Relaxed structures from a DFT study of an N vacancy near the interface of Al2O3 on Al0.25Ga0.75N(0001)

They can include metastable forms and reference structures, such as a clean host or a free molecule. Learned potentials proposed many of the starting structures, and made any amorphous part.

A periodic cell (Al71Ga56H4N74O79, charge -1), relaxed in r2SCAN:
284
Lattice="11.4785 0 0 -0.4415 11.47 0 -0.3357 -0.4538 23.5157" pbc="T T T"
N 3.491 0.865 0.009
N 5.57 3.167 0.032
N 8.704 2.38 0.142
N 2.533 3.969 0.089
N 10.919 4.773 0.08
N 7.83 5.488 0.07
N 0.799 10.062 0.076
N 0.346 1.659 0.18
N 4.695 6.283 0.22
N 6.92 8.579 0.195
N 6.526 0.145 0.318
N 1.726 7.055 0.274
N 10.048 7.832 0.341
N 3.941 9.3 0.275
N 9.106 10.904 0.334
Al 5.169 1.446 0.731
Ga 2.172 2.156 0.712
Ga 10.462 2.984 0.736
Ga 7.341 3.71 0.696
Ga 1.202 5.211 0.748
Ga 4.311 4.451 0.773
Ga 9.563 5.988 0.817
Ga 6.523 6.753 0.804
Ga 2.563 10.607 0.774
Ga 10.952 11.318 0.812
Al 8.274 0.702 0.885
Al 3.458 7.548 0.888
Ga 0.365 8.319 0.894
Ga 8.669 9.073 0.922
Al 5.66 9.818 0.877
N 5.168 1.389 2.671
N 2.144 2.132 2.677
N 10.492 2.933 2.681
N 7.388 3.723 2.689
N 4.304 4.487 2.725
N 1.203 5.204 2.663
N 2.552 10.655 2.723
N 10.944 11.346 2.746
N 8.232 0.667 2.759
N 9.596 6.01 2.764
N 6.493 6.795 2.757
N 3.338 7.53 2.785
N 0.42 8.257 2.847
N 8.734 9.07 2.837
N 5.658 9.88 2.755
Al 6.496 0.177 3.35
Al 3.44 0.92 3.341
Ga 0.355 1.681 3.349
Ga 5.627 3.197 3.33
Ga 2.538 3.935 3.326
Ga 8.72 2.462 3.358
Ga 10.916 4.71 3.364
Ga 7.816 5.505 3.372
Ga 4.713 6.286 3.401
Al 1.631 6.881 3.443
Ga 10.093 7.791 3.431
Ga 6.953 8.574 3.426
Ga 3.86 9.351 3.374
Ga 0.813 10.1 3.416
Ga 9.161 10.881 3.403
N 6.534 0.212 5.246
N 3.42 0.924 5.252
N 0.298 1.742 5.303
N 8.765 2.478 5.314
N 5.64 3.254 5.284
N 2.554 3.926 5.268
N 10.848 4.668 5.309
N 7.786 5.583 5.321
N 3.904 9.488 5.301
N 0.834 10.237 5.338
N 4.689 6.396 5.351
N 10.162 7.857 5.373
N 7.025 8.574 5.373
N 9.173 10.848 5.354
Ga 1.221 5.357 5.675
Ga 8.287 0.691 5.931
Ga 5.179 1.462 5.899
Ga 2.088 2.195 5.938
Al 10.487 2.96 5.943
Ga 7.414 3.76 5.914
Ga 4.282 4.549 5.881
Ga 9.625 6.05 5.91
Al 6.479 6.839 5.918
Al 8.797 9.081 5.941
Ga 5.671 9.898 5.923
Al 2.571 10.675 5.926
Ga 11.383 -0.052 5.963
Ga 3.21 7.764 5.967
Ga 0.625 8.375 5.979
N 4.272 4.519 7.828
N 1.261 5.276 7.833
N 6.536 6.828 7.805
N 8.763 9.116 7.837
N 2.579 10.636 7.836
N -0.054 -0.027 7.929
N 8.295 0.726 7.894
N 5.168 1.469 7.857
N 2.056 2.249 7.922
N 10.5 2.921 7.858
N 7.442 3.719 7.872
N 9.621 6.034 7.858
N 3.453 7.66 7.933
N 0.354 8.351 7.937
N 5.601 9.902 7.877
Ga 5.627 3.264 8.43
Al 2.556 4.013 8.428
Ga 10.942 4.752 8.448
Ga 4.758 6.324 8.405
Ga 6.972 8.636 8.44
Ga 6.511 0.218 8.505
Ga 3.4 0.953 8.508
Al 0.333 1.712 8.538
Al 8.755 2.473 8.461
Ga 7.849 5.544 8.455
Ga 1.686 7.068 8.502
Ga 10.072 7.811 8.497
Al 3.87 9.411 8.49
Ga 0.819 10.126 8.547
Ga 9.203 10.902 8.504
N 8.78 2.489 10.348
N 4.777 6.294 10.337
N 5.606 3.291 10.376
N 2.651 4.005 10.364
N 7.819 5.553 10.412
N 6.947 8.714 10.381
N 3.866 9.445 10.39
N 6.47 0.226 10.474
N 3.373 0.914 10.486
N 0.307 1.702 10.494
N 10.886 4.715 10.451
N 1.7 7.045 10.495
N 10.067 7.776 10.458
N 0.86 10.073 10.52
N 9.221 10.902 10.458
Ga 7.407 3.736 10.912
Ga 1.236 5.218 10.877
Ga 6.511 6.878 10.95
Ga 5.13 1.535 11.025
Ga 2.089 2.258 11.047
Al 10.465 2.957 11.029
Al 4.38 4.581 10.972
Ga 3.503 7.616 10.963
Ga 8.757 9.121 10.999
Al 5.61 9.926 10.993
Ga 8.289 0.709 11.062
Ga 0.347 8.274 11.135
Al 2.562 10.626 11.12
Ga -0.053 -0.161 11.188
Ga 9.551 6.021 11.153
H 8.324 0.736 12.598
O 4.729 4.766 12.745
O 1.158 4.996 12.714
O 6.609 7.337 12.726
O 5.366 9.907 12.739
O 7.339 3.384 12.754
O 3.881 7.49 12.777
O 9.072 8.972 12.829
O 4.745 2.029 12.855
O 10.412 2.987 12.864
O 2.607 10.803 12.923
O 1.879 2.436 12.983
O 9.016 6.111 13.001
O -0.239 10.742 13
O 0.236 7.891 13.054
Al 8.169 7.647 13.549
Al 5.693 3.399 13.622
Al 8.767 2.848 13.736
Al 0.521 3.565 13.661
Al 5.334 8.284 13.691
Al 3.985 6.039 13.793
Al 0.833 6.38 13.774
Al 4.189 10.725 13.827
Al 10.582 9.204 13.94
Al 3.325 2.174 13.983
Al 1.149 11.171 14.194
O 8.689 1.283 14.63
O -0.361 5.362 14.601
O 2.402 6.175 14.649
O 5.54 0.399 14.822
O 4.144 3.546 14.846
Al 9.335 5.699 14.785
O 6.972 8.554 14.757
O 5.104 6.766 14.916
O 4.253 9.299 14.865
O 3.085 0.717 15.016
O 9.03 3.947 15.05
O 9.597 7.596 14.991
O 0.436 0.812 15.059
O 6.681 2.91 15.088
O 0.762 9.665 15.131
O 9.482 10.192 15.125
Al 10.168 0.447 15.259
Al 7.041 1.088 15.439
O 0.856 3.358 15.4
O 7.525 5.842 15.525
Al 8.008 9.538 15.845
Al 6.512 7.227 16.007
Al 7.5 4.132 16.18
Al -0.117 4.74 16.329
Al 4.502 0.756 16.358
Al 2.352 6.349 16.419
O 7.264 11.004 16.41
Al 0.556 1.928 16.554
Al 4.349 3.865 16.587
Al 4.032 9.025 16.554
O 2.515 8.098 16.73
O 10.309 1.276 16.785
O 9.746 5.685 16.823
Al 0.994 9.116 16.777
O 0.739 6.138 16.887
Al 9.65 7.468 16.905
O 6.147 1.335 17.043
O 7.989 8.164 16.985
O 3.816 2.271 17.144
O 5.93 4.419 17.23
O 5.314 7.942 17.22
O 3.264 5.115 17.288
O 10.811 8.773 17.301
O 3.95 10.656 17.295
O -0.206 3.407 17.551
O 8.485 3.695 17.668
Al 7.156 0.28 17.935
O 1.504 1.315 17.996
Al 9.605 2.376 17.955
O 1.569 9.8 18.368
Al 9.072 5.243 18.558
O 8.481 1.098 18.654
Al 3.283 2.23 18.831
O 9.725 7.116 18.865
Al 5.067 7.573 18.942
Al 10.272 9.194 18.98
Al 1.517 -0.092 19.104
Al 5.888 4.543 19.053
O 5.896 10.693 19.09
O 2.107 3.585 19.211
Al 2.924 5.217 19.244
O 8.675 10.009 19.205
Al 4.079 10.555 19.217
O -0.637 10.912 19.184
Al 0.276 3.353 19.332
O 4.646 5.911 19.295
O 3.738 8.717 19.255
O 1.682 6.554 19.362
O 3.398 0.511 19.467
O 10.552 2.052 19.481
O 4.792 3.186 19.531
O 10.633 4.833 19.498
Al 1.943 8.358 19.532
Al 9.84 0.379 19.565
O 7.521 5.126 19.573
Al -0.186 6.567 19.696
Al 7.103 9.59 19.727
O 6.492 7.997 19.808
O 0.119 8.421 19.956
O 1.579 -0.363 21.023
O 6.693 1.964 21.207
O 0.537 3.515 21.207
O 3.041 5.028 21.17
O 3.977 10.505 21.194
O 9.28 0.51 21.289
O 3.398 2.183 21.405
Al 5.218 2.839 21.428
O 5.781 4.67 21.425
O 2.046 8.57 21.352
O 8.905 3.747 21.453
Al 7.576 5.039 21.524
O 10.808 6.277 21.455
O 7.226 9.662 21.497
Al 3.18 0.355 21.556
O 8.017 6.834 21.611
O 4.817 7.543 21.602
O 10.014 9.184 21.621
Al 0.469 9.499 21.643
Al 2.234 3.537 21.734
Al 10.568 4.447 21.69
Al 8.309 2.018 21.767
Al 6.619 7.978 21.768
Al 4.455 5.8 21.874
Al 3.663 8.901 21.928
Al 9.628 7.447 22.032
Al 8.738 10.38 22.034
H 0.004 1.177 22.674
H 6.218 -0.328 22.808
H 1.365 6.661 22.77

A periodic cell (Al71Ga56H4N74O79, charge -4, net moment 1 μB), relaxed in r2SCAN:
284
Lattice="11.4785 0 0 -0.4415 11.47 0 -0.3357 -0.4538 23.5157" pbc="T T T"
N 3.496 0.91 0.01
N 5.581 3.194 0.019
N 7.853 5.507 0.049
N 0.803 10.125 0.025
N 2.522 4.032 0.145
N 0.36 1.706 0.202
N 8.734 2.416 0.155
N 10.978 4.822 0.155
N 4.721 6.302 0.177
N 6.918 8.612 0.167
N 3.957 9.36 0.226
N 6.541 0.186 0.313
N 1.745 7.105 0.253
N 10.035 7.859 0.298
N 9.116 10.941 0.321
Al 5.175 1.475 0.742
Ga 7.356 3.738 0.711
Ga 2.181 2.204 0.76
Ga 10.49 3.029 0.789
Ga 4.322 4.484 0.788
Ga 9.579 6.021 0.837
Ga 6.545 6.778 0.788
Al 3.496 7.598 0.827
Ga 0.359 8.38 0.838
Ga 2.564 10.64 0.772
Ga 10.964 11.358 0.822
Al 8.289 0.737 0.895
Ga 1.242 5.315 0.903
Ga 8.67 9.105 0.905
Al 5.665 9.853 0.869
N 5.168 1.406 2.672
N 2.152 2.192 2.715
N 10.525 2.998 2.723
N 7.397 3.739 2.693
N 4.316 4.499 2.724
N 6.541 6.809 2.723
N 3.447 7.596 2.669
N 0.379 8.355 2.736
N 5.669 9.912 2.739
N 2.548 10.685 2.711
N 8.239 0.703 2.763
N 9.619 6.025 2.766
N 8.718 9.109 2.805
N 10.941 11.396 2.751
N 1.265 5.391 2.85
Ga 5.632 3.209 3.348
Al 6.5 0.192 3.356
Al 3.434 0.937 3.357
Ga 0.364 1.713 3.385
Ga 8.744 2.495 3.379
Ga 2.543 4.014 3.414
Ga 7.844 5.519 3.387
Ga 4.752 6.304 3.372
Ga 10.081 7.824 3.407
Ga 6.951 8.59 3.419
Ga 3.868 9.364 3.382
Ga 0.8 10.119 3.433
Ga 9.163 10.9 3.407
Ga 10.978 4.784 3.453
Al 1.73 7.196 3.573
N 6.52 0.171 5.25
N 3.401 0.867 5.265
N 0.295 1.713 5.335
N 8.777 2.465 5.331
N 5.647 3.186 5.298
N 2.544 3.925 5.331
N 7.838 5.522 5.331
N 4.922 6.232 5.292
N 9.89 7.834 5.323
N 3.844 9.382 5.305
N 10.917 4.67 5.372
N 6.961 8.568 5.365
N 0.798 10.143 5.352
N 9.152 10.841 5.355
Ga 3.237 7.339 5.736
Ga 0.398 8.045 5.766
Ga 8.272 0.677 5.929
Ga 5.161 1.408 5.903
Ga 7.411 3.728 5.922
Ga 4.297 4.503 5.891
Ga 9.644 6.014 5.924
Al 6.561 6.792 5.913
Al 8.699 9.091 5.938
Ga 5.588 9.845 5.914
Al 2.53 10.577 5.911
Ga 11.389 -0.108 5.965
Ga 2.091 2.177 5.95
Al 10.506 2.958 5.963
Ga 1.295 5.492 6.06
N 6.532 6.794 7.811
N 3.417 7.605 7.849
N 8.735 9.093 7.842
N 2.559 10.585 7.828
N -0.073 -0.061 7.937
N 8.272 0.691 7.899
N 5.155 1.428 7.867
N 2.057 2.189 7.95
N 10.477 2.873 7.884
N 7.436 3.683 7.891
N 4.263 4.469 7.854
N 9.61 5.992 7.885
N 0.339 8.301 7.869
N 5.576 9.861 7.878
N 1.222 5.131 8.198
Ga 5.622 3.223 8.436
Ga 4.725 6.297 8.376
Ga 1.663 7.014 8.447
Ga 6.949 8.603 8.435
Al 3.837 9.335 8.435
Ga 6.492 0.17 8.495
Ga 3.389 0.883 8.5
Al 0.325 1.674 8.543
Al 8.739 2.426 8.47
Al 2.576 3.921 8.521
Ga 10.879 4.687 8.537
Ga 7.836 5.516 8.466
Ga 10.072 7.783 8.472
Ga 0.794 10.054 8.492
Ga 9.188 10.871 8.496
N 4.759 6.26 10.329
N 8.768 2.437 10.367
N 5.614 3.25 10.393
N 2.69 3.929 10.449
N 7.798 5.524 10.432
N 6.928 8.683 10.384
N 3.849 9.397 10.366
N 6.456 0.185 10.471
N 3.373 0.859 10.492
N 0.299 1.671 10.51
N 10.828 4.671 10.532
N 1.686 7.017 10.503
N 10.049 7.744 10.454
N 0.845 10.036 10.502
N 9.206 10.87 10.456
Ga 1.227 5.168 10.807
Ga 7.409 3.701 10.913
Ga 6.485 6.852 10.943
Ga 3.476 7.576 10.946
Ga 5.122 1.495 11.018
Al 4.393 4.546 10.986
Ga 8.744 9.088 10.978
Al 5.58 9.889 10.973
Ga 8.269 0.657 11.066
Ga 2.091 2.197 11.061
Al 10.447 2.909 11.053
Ga 0.338 8.239 11.111
Al 2.547 10.574 11.1
Ga -0.06 -0.199 11.165
Ga 9.53 5.996 11.173
H 8.283 0.665 12.605
O 1.147 4.958 12.698
O 6.579 7.329 12.727
O 5.335 9.895 12.729
O 7.348 3.364 12.767
O 4.76 4.76 12.76
O 3.869 7.472 12.774
O 9.047 8.962 12.823
O 4.751 2.012 12.867
O 10.414 2.938 12.895
O 2.588 10.782 12.918
O 1.878 2.38 13.006
O 8.979 6.109 13.029
O -0.257 10.722 12.998
O 0.214 7.876 13.058
Al 8.137 7.645 13.54
Al 5.701 3.387 13.62
Al 0.541 3.523 13.636
Al 8.775 2.854 13.748
Al 0.828 6.355 13.736
Al 5.306 8.28 13.679
Al 3.981 6.026 13.789
Al 4.172 10.727 13.823
Al 10.564 9.185 13.919
Al 3.334 2.16 13.986
Al 1.139 11.158 14.169
O 8.685 1.288 14.632
O -0.373 5.393 14.612
O 2.392 6.162 14.64
O 5.548 0.387 14.824
O 4.141 3.54 14.849
Al 9.326 5.718 14.796
O 6.952 8.556 14.755
O 5.085 6.765 14.925
O 4.238 9.3 14.866
O 3.102 0.7 15.016
O 0.439 0.812 15.043
O 9.575 7.617 14.999
O 6.674 2.913 15.102
O 9.024 3.959 15.059
O 0.763 9.67 15.129
O 9.475 10.196 15.112
Al 10.171 0.447 15.238
Al 7.041 1.089 15.436
O 0.852 3.363 15.384
O 7.51 5.848 15.544
Al 8.004 9.538 15.831
Al 6.495 7.234 16.007
Al 7.495 4.138 16.189
Al -0.118 4.745 16.315
Al 4.504 0.759 16.357
Al 2.348 6.35 16.407
O 7.267 11.006 16.404
Al 0.554 1.93 16.535
Al 4.359 3.872 16.587
Al 4.021 9.031 16.556
O 2.505 8.101 16.728
O 10.308 1.275 16.766
O 9.742 5.708 16.819
Al 0.989 9.133 16.771
O 0.75 6.116 16.912
Al 9.638 7.49 16.907
O 6.152 1.335 17.043
O 7.975 8.179 16.985
O 3.825 2.28 17.145
O 5.936 4.417 17.249
O 5.304 7.951 17.219
O 3.282 5.132 17.276
O 10.807 8.791 17.296
O 3.955 10.664 17.293
O -0.213 3.402 17.527
O 8.496 3.703 17.662
Al 7.174 0.289 17.929
Al 9.624 2.39 17.937
O 1.497 1.309 17.956
O 1.573 9.822 18.355
Al 9.083 5.257 18.548
O 8.494 1.119 18.639
Al 3.303 2.262 18.837
O 9.72 7.151 18.861
Al 5.066 7.591 18.945
Al 10.267 9.205 18.984
Al 1.521 -0.066 19.089
Al 5.899 4.555 19.082
O 5.902 10.717 19.086
O 2.103 3.604 19.168
Al 2.925 5.23 19.237
O 3.744 8.746 19.239
O 8.671 10.037 19.169
Al 4.082 10.588 19.215
O -0.634 10.924 19.181
Al 0.276 3.391 19.325
O 4.649 5.927 19.292
O 3.403 0.547 19.444
O 10.662 4.872 19.427
O 1.7 6.576 19.36
O 10.568 2.072 19.47
O 4.797 3.196 19.535
Al 1.949 8.38 19.518
Al 9.849 0.402 19.56
O 7.546 5.131 19.568
Al -0.177 6.581 19.677
Al 7.111 9.61 19.714
O 6.503 8.019 19.785
O 0.128 8.431 19.936
O 1.588 -0.32 20.996
O 6.735 2.03 21.204
O 0.551 3.568 21.202
O 3.049 5.038 21.157
O 3.98 10.554 21.167
O 9.286 0.536 21.277
O 2.055 8.618 21.323
O 3.387 2.225 21.411
O 5.801 4.695 21.385
O 10.807 6.286 21.434
Al 5.235 2.863 21.459
O 8.964 3.783 21.472
Al 7.604 5.058 21.533
O 7.235 9.688 21.478
Al 3.174 0.398 21.571
O 8.013 6.858 21.58
O 4.815 7.573 21.56
O 10.008 9.208 21.573
Al 0.476 9.544 21.626
Al 8.347 2.057 21.788
Al 2.23 3.578 21.795
Al 10.612 4.479 21.788
Al 4.469 5.823 21.845
Al 6.621 8.004 21.762
Al 3.673 8.946 21.9
Al 9.623 7.468 22.002
Al 8.746 10.407 22.032
H 0.021 1.232 22.696
H 1.359 6.626 22.75
H 6.234 -0.283 22.803

A periodic cell (Al71Ga56H4N74O79, charge -3), relaxed in r2SCAN:
284
Lattice="11.4785 0 0 -0.4415 11.47 0 -0.3357 -0.4538 23.5157" pbc="T T T"
N 3.508 0.882 0.008
N 5.594 3.173 0.013
N 7.864 5.49 0.05
N 8.736 2.391 0.144
N 2.55 3.984 0.097
N 10.958 4.784 0.099
N 0.818 10.065 0.073
N 0.372 1.665 0.193
N 4.742 6.275 0.159
N 1.762 7.07 0.246
N 6.946 8.589 0.174
N 3.977 9.339 0.222
N 6.555 0.166 0.307
N 10.081 7.84 0.339
N 9.13 10.914 0.33
Al 5.188 1.454 0.739
Ga 2.191 2.176 0.746
Ga 7.366 3.719 0.704
Ga 10.495 2.995 0.762
Ga 4.332 4.464 0.774
Ga 1.241 5.244 0.804
Ga 9.592 5.997 0.831
Ga 6.553 6.758 0.793
Al 3.52 7.568 0.805
Ga 2.583 10.614 0.777
Ga 10.978 11.321 0.833
Al 8.301 0.713 0.894
Ga 0.406 8.316 0.929
Ga 8.696 9.079 0.925
Al 5.688 9.833 0.864
N 3.483 7.573 2.641
N 5.177 1.392 2.669
N 2.16 2.158 2.7
N 10.52 2.953 2.695
N 7.405 3.727 2.687
N 4.323 4.489 2.712
N 1.25 5.272 2.713
N 6.547 6.796 2.729
N 5.696 9.899 2.733
N 2.56 10.663 2.713
N 8.252 0.681 2.761
N 9.624 6.013 2.762
N 8.756 9.081 2.826
N 10.962 11.349 2.758
N 0.465 8.248 2.867
Ga 5.635 3.202 3.339
Al 6.511 0.183 3.354
Al 3.442 0.921 3.355
Ga 0.372 1.686 3.373
Ga 8.744 2.475 3.372
Ga 2.546 3.983 3.385
Ga 10.967 4.742 3.396
Ga 7.848 5.51 3.384
Ga 4.757 6.296 3.39
Ga 10.119 7.795 3.448
Ga 6.972 8.576 3.42
Ga 3.889 9.355 3.354
Ga 9.176 10.884 3.416
Al 1.838 6.968 3.535
Ga 0.828 10.079 3.459
N 6.528 0.202 5.247
N 3.394 0.903 5.263
N 0.288 1.734 5.321
N 8.756 2.467 5.324
N 5.635 3.221 5.288
N 2.526 3.954 5.314
N 10.815 4.652 5.317
N 7.806 5.558 5.327
N 4.823 6.313 5.316
N 3.892 9.499 5.274
N 10.02 7.858 5.366
N 6.993 8.575 5.365
N 0.797 10.181 5.368
N 9.155 10.849 5.364
Ga 3.102 7.658 5.7
Ga 1.137 5.513 5.787
Ga 8.272 0.687 5.934
Ga 5.158 1.437 5.894
Ga 2.082 2.209 5.945
Ga 7.402 3.75 5.913
Ga 4.275 4.548 5.872
Ga 9.621 6.045 5.922
Al 6.509 6.817 5.912
Al 8.742 9.088 5.944
Ga 5.632 9.88 5.911
Al 2.531 10.625 5.92
Ga 11.383 -0.077 5.969
Al 10.478 2.957 5.951
Ga 0.515 8.175 6.055
N 4.253 4.501 7.835
N 6.517 6.819 7.81
N 3.387 7.625 7.825
N 8.716 9.117 7.849
N 2.543 10.62 7.839
N -0.088 -0.021 7.943
N 8.266 0.715 7.904
N 5.146 1.455 7.86
N 2.04 2.228 7.943
N 10.471 2.912 7.874
N 7.422 3.707 7.881
N 9.594 6.027 7.883
N 5.562 9.884 7.874
N 1.226 5.222 7.99
N 0.273 8.38 8.063
Ga 5.605 3.253 8.423
Ga 4.705 6.329 8.356
Ga 6.933 8.627 8.435
Al 3.818 9.358 8.432
Ga 6.48 0.196 8.493
Ga 3.379 0.926 8.497
Al 0.311 1.711 8.54
Al 8.73 2.459 8.464
Al 2.544 3.987 8.455
Ga 10.905 4.739 8.483
Ga 7.822 5.535 8.458
Ga 1.635 7.067 8.458
Ga 10.014 7.809 8.532
Ga 9.178 10.894 8.507
Ga 0.781 10.131 8.559
N 4.746 6.287 10.317
N 8.758 2.472 10.36
N 5.592 3.277 10.381
N 2.649 3.979 10.399
N 7.788 5.543 10.425
N 6.915 8.707 10.384
N 3.833 9.42 10.363
N 6.443 0.21 10.47
N 3.36 0.896 10.49
N 0.287 1.698 10.508
N 10.843 4.704 10.492
N 1.674 7.038 10.508
N 10.015 7.762 10.5
N 0.837 10.082 10.549
N 9.194 10.896 10.471
Ga 1.216 5.206 10.845
Ga 7.388 3.725 10.908
Ga 6.475 6.872 10.935
Ga 3.468 7.598 10.947
Ga 5.111 1.523 11.014
Ga 2.078 2.239 11.042
Al 10.441 2.945 11.037
Al 4.368 4.574 10.963
Ga 8.719 9.118 11.007
Al 5.568 9.911 10.97
Ga 8.257 0.693 11.063
Ga 0.319 8.268 11.106
Al 2.544 10.61 11.113
Ga -0.077 -0.164 11.192
Ga 9.517 6.008 11.172
H 8.267 0.721 12.601
O 4.727 4.764 12.746
O 1.139 4.98 12.709
O 6.58 7.333 12.723
O 5.333 9.902 12.726
O 7.335 3.386 12.761
O 3.864 7.484 12.773
O 9.032 8.982 12.846
O 4.745 2.021 12.863
O 10.404 2.969 12.88
O 2.591 10.802 12.927
O 1.876 2.411 12.993
O 8.98 6.108 13.029
O -0.272 10.743 13.019
O 0.209 7.893 13.061
Al 8.136 7.644 13.544
Al 5.689 3.398 13.617
Al 0.529 3.54 13.642
Al 8.763 2.857 13.741
Al 5.308 8.283 13.678
Al 3.972 6.035 13.785
Al 0.818 6.375 13.75
Al 4.175 10.728 13.825
Al 10.557 9.196 13.929
Al 3.327 2.169 13.982
Al 1.14 11.166 14.183
O 8.686 1.289 14.63
O -0.375 5.394 14.616
O 2.386 6.173 14.643
O 5.544 0.39 14.824
O 4.14 3.546 14.85
Al 9.323 5.713 14.798
O 6.951 8.552 14.76
O 5.084 6.762 14.92
O 4.24 9.3 14.865
O 3.094 0.717 15.022
O 9.576 7.612 15.004
O 0.439 0.819 15.051
O 6.673 2.913 15.095
O 9.023 3.955 15.057
O 0.772 9.676 15.139
O 9.48 10.195 15.132
Al 10.171 0.448 15.244
Al 7.04 1.088 15.434
O 0.847 3.365 15.387
O 7.51 5.844 15.545
Al 8.004 9.533 15.837
Al 6.494 7.228 16.006
Al 7.497 4.132 16.189
Al -0.12 4.742 16.319
Al 4.503 0.758 16.357
Al 2.348 6.346 16.412
O 7.263 11.002 16.403
Al 0.554 1.929 16.543
Al 4.361 3.868 16.589
Al 4.026 9.024 16.554
O 2.51 8.095 16.733
O 10.306 1.274 16.773
O 9.742 5.699 16.824
Al 0.996 9.127 16.777
O 0.749 6.113 16.916
Al 9.641 7.482 16.912
O 6.152 1.334 17.044
O 7.978 8.174 16.991
O 3.825 2.276 17.15
O 5.938 4.414 17.249
O 5.306 7.942 17.221
O 3.283 5.128 17.281
O 10.816 8.778 17.302
O 3.957 10.656 17.292
O -0.209 3.402 17.536
O 8.495 3.695 17.666
Al 7.17 0.281 17.928
Al 9.618 2.379 17.947
O 1.491 1.305 17.971
O 1.579 9.808 18.365
O 8.493 1.101 18.647
Al 9.088 5.249 18.553
Al 3.32 2.248 18.847
O 9.732 7.132 18.864
Al 5.078 7.58 18.948
Al 10.283 9.195 18.988
Al 1.53 -0.08 19.096
Al 5.909 4.545 19.082
O 5.909 10.696 19.082
O 2.118 3.589 19.178
Al 2.932 5.222 19.233
O 3.751 8.729 19.249
O 8.687 10.019 19.184
Al 4.088 10.57 19.211
O -0.624 10.913 19.19
Al 0.288 3.364 19.32
O 4.658 5.916 19.298
O 3.402 0.523 19.442
O 1.703 6.563 19.362
O 10.567 2.058 19.473
O 4.815 3.18 19.534
O 10.66 4.848 19.46
Al 1.954 8.367 19.526
Al 9.854 0.385 19.561
O 7.551 5.135 19.567
Al -0.172 6.57 19.684
Al 7.121 9.595 19.715
O 6.519 8 19.789
O 0.135 8.418 19.948
O 1.594 -0.349 21.018
O 3.062 5.021 21.148
O 6.731 1.977 21.197
O 0.56 3.532 21.192
O 3.992 10.535 21.165
O 9.3 0.514 21.282
O 2.068 8.593 21.335
O 3.407 2.192 21.39
O 8.948 3.754 21.447
O 5.818 4.67 21.379
O 10.825 6.274 21.442
Al 5.249 2.836 21.451
Al 7.615 5.046 21.531
O 7.249 9.672 21.481
Al 3.186 0.37 21.573
O 8.046 6.845 21.598
O 4.839 7.556 21.564
O 10.031 9.191 21.604
Al 10.603 4.452 21.73
Al 0.49 9.511 21.654
Al 8.342 2.028 21.777
Al 2.25 3.547 21.754
Al 4.488 5.802 21.828
Al 6.646 7.987 21.766
Al 3.692 8.927 21.896
Al 9.657 7.452 22.038
Al 8.758 10.387 22.038
H 0.034 1.182 22.687
H 1.35 6.654 22.746
H 6.248 -0.296 22.798
